Computed values

GGA-PBEsol gives a neutral B interstitial in SiO2 (P1) (24-atom cell) a total spin magnetic moment of the cell of 1 μ_B and a maximum local spin moment of 0.164 μ_B.
r²SCAN predicts that a neutral F interstitial in Si7CGe6 (R3) (28-atom cell) (remark: doubtful) has a total spin magnetic moment of the cell of 0.444 μ_B and a maximum local spin moment of 0.051 μ_B.
SOGGA11 gives a Cd_Na center in Na₂Ti₆O₁₃ (disodium hexatitanate) (C2/m, no. 12) (on 1 of 4 sublattice sites) a total spin magnetic moment of the cell of 1 μ_B and a maximum local spin moment of 0.185 μ_B.
optB88-vdW gives a Co_Nb center in Nb₂O₅ (diniobium pentoxide) (P-1, no. 2) (on 1 of 8 sublattice sites) a total spin magnetic moment of the cell of 3.999 μ_B and a maximum local spin moment of 2.124 μ_B.
Hartree-Fock predicts that an Ag_Hg center in Rb₂K₂HgP₂ (R-3m, no. 166) (on 1 of 4 sublattice sites) has a total spin magnetic moment of the cell of 1 μ_B and a maximum local spin moment of 0.286 μ_B.
GGA-PBEsol gives a neutral Liᵢ center in M-carbon (C) (C2/m, no. 12) (32 atoms/cell) a total spin magnetic moment of the cell of 0.997 μ_B and a maximum local spin moment of 0.151 μ_B.
GGA-PBEsol predicts that a Sb_S center (site 2 of 3) in CaPS₃ (P2₁/c, no. 14) (on 1 of 24 sublattice sites) has a total spin magnetic moment of the cell of 1 μ_B.
HISS predicts that Fe₂₅Ir₂ (R3m, no. 160) (far configuration) (remark: doubtful) has a total spin magnetic moment of the cell of 74.49 μ_B.
r2SCAN+D3(BJ) predicts that a Cl_S center (site 3 of 3) in In₇GaSe₅S₃ (P3m1, no. 156) (on 1 of 12 sublattice sites) (remark: doubtful: the moment doesn't fit the electron count, so bands are partly filled on this k-mesh) has a total spin magnetic moment of the cell of 0.556 μ_B and a maximum local spin moment of 0.061 μ_B.
GGA-PBEsol gives a Bi_S center (site 8 of 8) in Cd₃HgS₄ (P1, no. 1) (on 1 of 16 sublattice sites) (remark: doubtful) a total spin magnetic moment of the cell of 0.333 μ_B and a maximum local spin moment of 0.072 μ_B.
r2SCAN+D3(BJ)-ATM predicts that Ga₆AlCN₆ (C2, no. 5) (middle pair) (remark: doubtful: the moment doesn't fit the electron count, so bands are partly filled on this k-mesh) has a total spin magnetic moment of the cell of 1.802 μ_B and a maximum local spin moment of 0.342 μ_B.
GGA-PBEsol gives Mo substituting for Ge in Fe2CoGe (F-43m) (1 in 8) (remark: doubtful) a total spin magnetic moment of the cell of 41 μ_B.
r2SCAN+D3(BJ) gives a Sc_Ti center in Hf₂TiSiC₄ (P3m1, no. 156) (on 1 of 4 sublattice sites) (remark: doubtful: the moment doesn't fit the electron count, so bands are partly filled on this k-mesh) a total spin magnetic moment of the cell of 0.875 μ_B and a maximum local spin moment of 0.101 μ_B.
GGA-PBEsol gives a P_O center in zircon-type lutetium vanadate (I4₁/amd, no. 141) (on 1 of 24 sublattice sites) a total spin magnetic moment of the cell of 1 μ_B and a maximum local spin moment of 0.323 μ_B.
GGA-PBEsol gives a Si_Ga center (site 3 of 3) in Ga₅AlP₆ (P-4m2, no. 115) (on 1 of 20 sublattice sites) (remark: doubtful) a total spin magnetic moment of the cell of 0.396 μ_B and a maximum local spin moment of 0.040 μ_B.
GGA-PBEsol predicts that a neutral Vac_Ti center in Ba₃Ti₂SnO₉ (Cmm2, no. 35) (30 atoms/cell) has a total spin magnetic moment of the cell of 4 μ_B and a maximum local spin moment of 0.427 μ_B.